Computed values

DD-PBE0 on HSE06 geometries predicts that nitrogen substituting for oxygen complexed with yttrium substituting for zirconium in monoclinic O2Zr (P21/c) (charge -1, spin 1/2, on the O site with 4 Zr at a mean 2.21 Å, about C1 symmetry, nucleus: O with 2 Zr at 2.01 to 2.10 Å and 1 Y at 2.18 Å, 2.68 Å from the atom with the most spin) (remark: this charge is never the stable one) has an isotropic ¹⁷O HFCC of -7.35 MHz, an anisotropic part b of the ¹⁷O hyperfine interaction (A∥ = a_iso + 2b) of -4.99 MHz, an oxygen-17 quadrupole coupling constant (QCC) of -0.92 MHz and a Voronoi atomic spin population ρ of 0.028 electrons. DD-PBE0 on HSE06 geometries gives mercury substituting for hafnium in monoclinic HfO2 (P21/c) (charge -3, spin 1/2, about C1 symmetry, nucleus: O with 2 Hf at 1.93 to 2.02 Å and 1 Hg at 2.31 Å, 2.31 Å from the atom with the most spin) (remark: this charge is never the stable one) an isotropic ¹⁷O HFCC of -77.2 MHz, an anisotropic part b of the ¹⁷O hyperfine interaction (A∥ = a_iso + 2b) of -6.33 MHz, an oxygen-17 quadrupole coupling constant (QCC) of -0.76 MHz and a Voronoi atomic spin population ρ of 0.056 electrons. DD-PBE0 on HSE06 geometries gives N on O's site next to Zn on Al's site in α-Al2O3 (R-3c) (charge -1, spin 1/2, about C1 symmetry, nucleus: O with 4 Al at 1.85 to 1.99 Å, 2.63 Å from the atom with the most spin) an isotropic ¹⁷O HFCC of -11.9 MHz, an anisotropic part b of the ¹⁷O hyperfine interaction (A∥ = a_iso + 2b) of -5.51 MHz, an oxygen-17 quadrupole coupling constant (QCC) of 2.39 MHz and a Voronoi atomic spin population ρ of 0.030 electrons.